Computed values

## amorphous 10:1:1 indium-gallium-zinc oxide, In atom (bonded to 6 O; to 5 O without the defect; 3.98 Å from the defect) at interstitial H (charge -1; as H on metal; nearest metals In at 1.7 Å, In at 2.2 Å, Zn at 2.3 Å, Zn at 3.4 Å and In at 3.5 Å)
r2SCAN results
remark: not checked against measurements; a learned potential made the glass; usually not the lowest form at this charge; includes a lasting rearrangement of the glass; without the cell's charged background, about 0.2 eV higher per unit of positive charge; with the core hole its sign may differ
ΔEB(In 1s, initial state) with respect to the pristine-film In average: -0.02 eV
ΔEB(In 1s, initial state) with respect to the same site in the defect-free cell: -0.05 eV

## amorphous In-Zn oxide (In:Zn = 5:1), In atom (bonded to 6 O; 3.85 Å from the defect) at an O vacancy (charge +2; the missing O was bonded to 3 In and 1 Zn; nearest metals Zn at 2.5 Å, In at 2.6 Å, In at 2.7 Å, In at 2.7 Å and In at 3.0 Å)
r2SCAN results
remark: not checked against measurements; a learned potential made the glass; without the cell's charged background, about 0.2 eV higher per unit of positive charge; with the core hole its sign may differ
ΔEB(In 1s, initial state) with respect to the pristine-film In average: 0.01 eV
ΔEB(In 1s, initial state) with respect to the same site in the defect-free cell: 0.14 eV

## a-InGaZnO4 at a low density of 4.75 g/cm³, In atom (bonded to 5 O; 3.32 Å from the defect) at interstitial H (charge -1; as H on metal; nearest metals Zn at 1.7 Å, In at 2.2 Å, In at 2.2 Å, Ga at 2.9 Å and In at 3.3 Å)
r2SCAN results
remark: not checked against measurements; a learned potential made the glass; usually not the lowest form at this charge; includes a lasting rearrangement of the glass; without the cell's charged background, about 0.2 eV higher per unit of positive charge; with the core hole its sign may differ
ΔEB(In 1s, initial state) with respect to the pristine-film In average: -0.12 eV
ΔEB(In 1s, initial state) with respect to the same site in the defect-free cell: -0.05 eV

## amorphous In2O3 (a-In2O3), In atom (bonded to 5 O; 2.85 Å from the defect) at interstitial H (charge +1; as a hydroxyl; nearest metals In at 2.6 Å, In at 2.6 Å, In at 2.9 Å, In at 3.0 Å and In at 3.2 Å)
r2SCAN results
remark: not checked against measurements; a learned potential made the glass; without the cell's charged background, about 0.2 eV higher per unit of positive charge; with the core hole its sign may differ
ΔEB(In 1s, initial state) with respect to the pristine-film In average: 0.19 eV
ΔEB(In 1s, initial state) with respect to the same site in the defect-free cell: -0.01 eV

## amorphous 2:2:1 indium-gallium-zinc oxide, In atom (bonded to 6 O; 2.45 Å from the defect) at interstitial H (charge -1; as a hydroxyl; nearest metals Ga at 2.4 Å, In at 2.4 Å, Zn at 2.5 Å, Zn at 2.7 Å and In at 3.1 Å)
r2SCAN results
remark: not checked against measurements; a learned potential made the glass; metals trap two of the electrons, and in HSE06 such forms are almost never as stable as charge +1; includes a lasting rearrangement of the glass; without the cell's charged background, about 0.2 eV higher per unit of positive charge; with the core hole its sign may differ
ΔEB(In 1s, initial state) with respect to the pristine-film In average: -0.26 eV
ΔEB(In 1s, initial state) with respect to the same site in the defect-free cell: -0.03 eV

## amorphous 1:3:6 indium-gallium-zinc oxide, In atom (bonded to 4 O; to 5 O without the defect; 3.66 Å from the defect) at interstitial H (charge -1; as H on metal; nearest metals Ga at 1.6 Å, Zn at 1.9 Å, Ga at 2.5 Å, Zn at 3.2 Å and Zn at 3.5 Å)
r2SCAN results
remark: not checked against measurements; a learned potential made the glass; usually not the lowest form at this charge; without the cell's charged background, about 0.2 eV higher per unit of positive charge; with the core hole its sign may differ
ΔEB(In 1s, initial state) with respect to the pristine-film In average: 0.32 eV
ΔEB(In 1s, initial state) with respect to the same site in the defect-free cell: 0.03 eV

## amorphous 2:1:2 indium-gallium-zinc oxide, In atom (bonded to 6 O; to 5 O without the defect; 3.90 Å from the defect) at an O vacancy holding two H (charge 0; as two H on metals; the missing O was bonded to 2 In, 1 Ga and 1 Zn; nearest metals Zn at 1.9 Å, In at 2.2 Å, Ga at 2.3 Å, In at 2.6 Å and Zn at 3.1 Å)
r2SCAN results
remark: not checked against measurements; a learned potential made the glass; includes a lasting rearrangement of the glass; with the core hole its sign may differ
ΔEB(In 1s, initial state) with respect to the pristine-film In average: -0.23 eV
ΔEB(In 1s, initial state) with respect to the same site in the defect-free cell: -0.32 eV

## amorphous In-Zn-O with In:Zn = 2:1, In atom (bonded to 5 O; to 6 O without the defect; 3.25 Å from the defect) at an O vacancy holding one H (charge -1; as H on metal; the missing O was bonded to 3 In; nearest metals In at 2.0 Å, In at 2.0 Å, In at 2.2 Å, In at 3.3 Å and In at 3.8 Å)
r2SCAN results
remark: not checked against measurements; a learned potential made the glass; the structure isn't a minimum in HSE06; it may ionize in a larger cell; metals trap two of the electrons, and in HSE06 such forms are almost never as stable as charge +1; includes a lasting rearrangement of the glass; without the cell's charged background, about 0.2 eV higher per unit of positive charge; with the core hole its sign may differ
ΔEB(In 1s, initial state) with respect to the pristine-film In average: -0.13 eV
ΔEB(In 1s, initial state) with respect to the same site in the defect-free cell: 0.18 eV

## amorphous In-Zn oxide (In:Zn = 1:1), In atom (bonded to 5 O and 1 H; to 6 O without the defect; 2.20 Å from the defect) at an O vacancy holding one H (charge +1; as H on metal; the missing O was bonded to 2 In and 1 Zn; nearest metals In at 2.0 Å, Zn at 2.1 Å, In at 2.2 Å, In at 3.1 Å and Zn at 3.7 Å)
r2SCAN results
remark: not checked against measurements; a learned potential made the glass; without the cell's charged background, about 0.2 eV higher per unit of positive charge; with the core hole its sign may differ
ΔEB(In 1s, initial state) with respect to the pristine-film In average: -0.09 eV
ΔEB(In 1s, initial state) with respect to the same site in the defect-free cell: 0.54 eV

## amorphous 3:1:2 indium-gallium-zinc oxide, In atom (with a share of the trapped electrons; neighbours O at 2.12, 2.16, 2.25, 2.25 and 2.26 Å; nearest metal In at 2.82 Å; 2.38 Å from the defect) at an O vacancy holding one H (charge -1; as H on metal; the missing O was bonded to 3 In and 1 Zn; nearest metals Zn at 1.7 Å, In at 2.1 Å, In at 2.4 Å, In at 2.5 Å and In at 3.5 Å)
r2SCAN results
remark: not checked against measurements; a learned potential made the glass; it may ionize in a larger cell; metals trap two of the electrons, and in HSE06 such forms are almost never as stable as charge +1; without the cell's charged background, about 0.2 eV higher per unit of positive charge; with the core hole its sign may differ
ΔEB(In 1s, initial state) with respect to the pristine-film In average: -0.22 eV
ΔEB(In 1s, initial state) with respect to the same site in the defect-free cell: -0.23 eV

## amorphous 5:1:3 indium-gallium-zinc oxide, In atom (bonded to 5 O; 2.89 Å from the defect) at interstitial H (charge +1; as a hydroxyl; nearest metals Zn at 2.3 Å, In at 2.6 Å, In at 2.7 Å, In at 2.8 Å and In at 2.9 Å)
r2SCAN results
remark: not checked against measurements; a learned potential made the glass; without the cell's charged background, about 0.2 eV higher per unit of positive charge; with the core hole its sign may differ
ΔEB(In 1s, initial state) with respect to the pristine-film In average: -0.28 eV
ΔEB(In 1s, initial state) with respect to the same site in the defect-free cell: -0.04 eV

## amorphous 3:1:1 indium-gallium-zinc oxide, In atom (bonded to 5 O; 2.83 Å from the defect) at interstitial H (charge -1; as a hydroxyl; nearest metals In at 2.5 Å, Zn at 2.7 Å, In at 2.7 Å, In at 2.8 Å and Zn at 3.1 Å)
r2SCAN results
remark: not checked against measurements; a learned potential made the glass; it may ionize in a larger cell; metals trap two of the electrons, and in HSE06 such forms are almost never as stable as charge +1; without the cell's charged background, about 0.2 eV higher per unit of positive charge; with the core hole its sign may differ
ΔEB(In 1s, initial state) with respect to the pristine-film In average: -0.23 eV
ΔEB(In 1s, initial state) with respect to the same site in the defect-free cell: -0.06 eV

## amorphous In-Zn oxide (In:Zn = 1:3), In atom (bonded to 5 O; to 6 O without the defect; 2.57 Å from the defect) at interstitial H (charge -1; as a hydroxyl; nearest metals Zn at 2.2 Å, In at 2.4 Å, Zn at 2.5 Å, In at 2.6 Å and Zn at 2.6 Å)
r2SCAN results
remark: not checked against measurements; a learned potential made the glass; it may ionize in a larger cell; metals trap two of the electrons, and in HSE06 such forms are almost never as stable as charge +1; includes a lasting rearrangement of the glass; without the cell's charged background, about 0.2 eV higher per unit of positive charge; with the core hole its sign may differ
ΔEB(In 1s, initial state) with respect to the pristine-film In average: 0.23 eV
ΔEB(In 1s, initial state) with respect to the same site in the defect-free cell: 0.12 eV

## amorphous 1:3:2 indium-gallium-zinc oxide, In atom (with a share of the trapped electrons; neighbours O at 2.10, 2.22, 2.30 and 2.49 Å; nearest metal Ga at 2.65 Å; 3.44 Å from the defect) at interstitial H (charge -1; as a hydroxyl; nearest metals Ga at 2.4 Å, Zn at 2.5 Å, Zn at 2.5 Å, Zn at 2.7 Å and Ga at 2.7 Å)
r2SCAN results
remark: not checked against measurements; a learned potential made the glass; metals trap two of the electrons, and in HSE06 such forms are almost never as stable as charge +1; includes a lasting rearrangement of the glass; without the cell's charged background, about 0.2 eV higher per unit of positive charge; with the core hole its sign may differ
ΔEB(In 1s, initial state) with respect to the pristine-film In average: 0.20 eV
ΔEB(In 1s, initial state) with respect to the same site in the defect-free cell: -0.14 eV

## amorphous In-Ga-Zn oxide (In:Ga:Zn = 1:2:1), In atom (bonded to 6 O; 3.00 Å from the defect) at interstitial H (charge +1; as a hydroxyl; nearest metals Ga at 2.4 Å, In at 2.6 Å, In at 2.7 Å, In at 2.9 Å and In at 3.0 Å)
r2SCAN results
remark: not checked against measurements; a learned potential made the glass; without the cell's charged background, about 0.2 eV higher per unit of positive charge; with the core hole its sign may differ
ΔEB(In 1s, initial state) with respect to the pristine-film In average: -0.20 eV
ΔEB(In 1s, initial state) with respect to the same site in the defect-free cell: -0.03 eV

## amorphous 2:1:1 indium-gallium-zinc oxide, In atom (with a share of the trapped electrons; neighbours O at 2.11, 2.18, 2.20, 2.26 and 2.26 Å; nearest metal In at 2.87 Å; 1.86 Å from the defect) at an O vacancy (charge 0; the missing O was bonded to 3 In; nearest metals In at 1.7 Å, In at 1.9 Å, In at 2.3 Å, In at 3.1 Å and Ga at 3.3 Å)
r2SCAN results
remark: not checked against measurements; a learned potential made the glass; with the core hole its sign may differ
ΔEB(In 1s, initial state) with respect to the pristine-film In average: -0.17 eV
ΔEB(In 1s, initial state) with respect to the same site in the defect-free cell: 0.56 eV

## amorphous In-Ga-Zn oxide (In:Ga:Zn = 4:2:3), In atom (bonded to 4 O and 1 H; to 5 O without the defect; 1.84 Å from the defect) at interstitial H (charge -1; as H on metal; nearest metals Ga at 1.8 Å, In at 1.8 Å, Zn at 2.5 Å, In at 2.8 Å and Ga at 2.8 Å)
r2SCAN results
remark: not checked against measurements; a learned potential made the glass; usually not the lowest form at this charge; without the cell's charged background, about 0.2 eV higher per unit of positive charge; with the core hole its sign may differ
ΔEB(In 1s, initial state) with respect to the pristine-film In average: 0.23 eV
ΔEB(In 1s, initial state) with respect to the same site in the defect-free cell: 0.06 eV

## amorphous In-Ga-O with In:Ga = 1:2, In atom (bonded to 5 O; to 6 O without the defect; 3.66 Å from the defect) at an O vacancy (charge 0; the missing O was bonded to 4 In; nearest metals In at 1.9 Å, In at 2.1 Å, In at 2.2 Å, Ga at 3.3 Å and In at 3.6 Å)
r2SCAN results
remark: not checked against measurements; a learned potential made the glass; with the core hole its sign may differ
ΔEB(In 1s, initial state) with respect to the pristine-film In average: 0.27 eV
ΔEB(In 1s, initial state) with respect to the same site in the defect-free cell: -0.03 eV

## amorphous In-Ga-O with In:Ga = 1:1, In atom (bonded to 5 O; 2.78 Å from the defect) at an O vacancy holding two H (charge +2; as one H on metal and a hydroxyl; the missing O was bonded to 2 In and 1 Ga; nearest metals Ga at 1.9 Å, In at 2.3 Å, In at 2.3 Å, Ga at 3.6 Å and In at 3.7 Å)
r2SCAN results
remark: not checked against measurements; a learned potential made the glass; without the cell's charged background, about 0.2 eV higher per unit of positive charge; with the core hole its sign may differ
ΔEB(In 1s, initial state) with respect to the pristine-film In average: -0.26 eV
ΔEB(In 1s, initial state) with respect to the same site in the defect-free cell: 0.22 eV

## amorphous In-Zn-O with In:Zn = 1:2, In atom (bonded to 5 O; 2.62 Å from the defect) at an O vacancy (charge +2; the missing O was bonded to 3 In and 2 Zn; nearest metals Zn at 2.2 Å, In at 2.4 Å, In at 2.4 Å, Zn at 2.4 Å and In at 2.6 Å)
r2SCAN results
remark: not checked against measurements; a learned potential made the glass; without the cell's charged background, about 0.2 eV higher per unit of positive charge; with the core hole its sign may differ
ΔEB(In 1s, initial state) with respect to the pristine-film In average: 0.54 eV
ΔEB(In 1s, initial state) with respect to the same site in the defect-free cell: 0.31 eV

## amorphous 4:1:1 indium-gallium-zinc oxide, In atom (with a share of the trapped electrons; neighbours O at 2.09, 2.09 and 2.11 Å; nearest metal Ga at 2.61 Å; 2.21 Å from the defect) at an O vacancy holding one H (charge -1; as H on metal; the missing O was bonded to 3 In and 1 Ga; nearest metals In at 2.2 Å, In at 2.2 Å, Ga at 2.6 Å, In at 2.9 Å and In at 3.0 Å)
r2SCAN results
remark: not checked against measurements; a learned potential made the glass; metals trap two of the electrons, and in HSE06 such forms are almost never as stable as charge +1; includes a lasting rearrangement of the glass; without the cell's charged background, about 0.2 eV higher per unit of positive charge; with the core hole its sign may differ
ΔEB(In 1s, initial state) with respect to the pristine-film In average: 0.22 eV
ΔEB(In 1s, initial state) with respect to the same site in the defect-free cell: 0.27 eV

## amorphous In-Ga-O with In:Ga = 3:1, In atom (with a share of the trapped electrons; neighbours O at 2.15, 2.21, 2.32, 2.44 and 2.62 Å; nearest metal Ga at 2.66 Å; 1.79 Å from the defect) at an O vacancy (charge 0; the missing O was bonded to 3 In and 1 Ga; nearest metals Ga at 1.5 Å, In at 1.8 Å, In at 2.4 Å, In at 3.3 Å and Ga at 3.3 Å)
r2SCAN results
remark: not checked against measurements; a learned potential made the glass; with the core hole its sign may differ
ΔEB(In 1s, initial state) with respect to the pristine-film In average: 0.47 eV
ΔEB(In 1s, initial state) with respect to the same site in the defect-free cell: 0.39 eV

## amorphous In-Ga-O with In:Ga = 2:1, In atom (bonded to 5 O; 3.35 Å from the defect) at an O vacancy holding one H (charge -1; as H on metal; the missing O was bonded to 2 In and 1 Ga; nearest metals In at 1.8 Å, In at 2.2 Å, Ga at 2.9 Å, Ga at 3.2 Å and Ga at 3.2 Å)
r2SCAN results
remark: not checked against measurements; a learned potential made the glass; it may ionize in a larger cell; metals trap two of the electrons, and in HSE06 such forms are almost never as stable as charge +1; without the cell's charged background, about 0.2 eV higher per unit of positive charge; with the core hole its sign may differ
ΔEB(In 1s, initial state) with respect to the pristine-film In average: -0.20 eV
ΔEB(In 1s, initial state) with respect to the same site in the defect-free cell: 0.07 eV

## amorphous 1:4:1 indium-gallium-zinc oxide, In atom (bonded to 5 O; to 6 O without the defect; 3.71 Å from the defect) at interstitial H (charge -1; as a hydroxyl; nearest metals Ga at 2.4 Å, Ga at 2.5 Å, Ga at 2.9 Å, In at 3.1 Å and Ga at 3.3 Å)
r2SCAN results
remark: not checked against measurements; a learned potential made the glass; metals trap two of the electrons, and in HSE06 such forms are almost never as stable as charge +1; without the cell's charged background, about 0.2 eV higher per unit of positive charge; with the core hole its sign may differ
ΔEB(In 1s, initial state) with respect to the pristine-film In average: 0.25 eV
ΔEB(In 1s, initial state) with respect to the same site in the defect-free cell: 0.13 eV

## amorphous 1:1:4 indium-gallium-zinc oxide, In atom (bonded to 5 O; 3.67 Å from the defect) at an O vacancy (charge +2; the missing O was bonded to 1 In and 3 Zn; nearest metals Zn at 2.4 Å, Zn at 2.4 Å, Zn at 2.4 Å, In at 2.6 Å and Zn at 3.1 Å)
r2SCAN results
remark: not checked against measurements; a learned potential made the glass; includes a lasting rearrangement of the glass; without the cell's charged background, about 0.2 eV higher per unit of positive charge; with the core hole its sign may differ
ΔEB(In 1s, initial state) with respect to the pristine-film In average: 0.38 eV
ΔEB(In 1s, initial state) with respect to the same site in the defect-free cell: 0.08 eV

## amorphous In-Ga-O with In:Ga = 1:5, In atom (bonded to 5 O; 3.91 Å from the defect) at an O vacancy (charge 0; the missing O was bonded to 3 Ga; nearest metals Ga at 1.4 Å, Ga at 1.5 Å, Ga at 2.3 Å, Ga at 2.7 Å and Ga at 3.4 Å)
r2SCAN results
remark: not checked against measurements; a learned potential made the glass; includes a lasting rearrangement of the glass; with the core hole its sign may differ
ΔEB(In 1s, initial state) with respect to the pristine-film In average: 0.29 eV
ΔEB(In 1s, initial state) with respect to the same site in the defect-free cell: -0.03 eV